First-principles data

Calculations on zinc titanium nitride (P3m1) with B1WC yield a calculated E_gap of 2.16 eV. Calculations on CaFe₂Si₂N (I4/mmm) with MS-PBEl yield a calculated E_gap of 0.00 eV. Calculations on magnesium telluride (R3m) (+1% biaxial strain in the (0001) plane, other dimensions held) with MS2 yield a calculated E_gap of 3.01 eV. Experiment gives unstrained MgTe (phase not stated) a band gap of 3.6 eV. With r²SCAN+D3(BJ)+SOC, we obtain for Hf₂IrAg (P4/mmm) a calculated E_gap of 0.00 eV.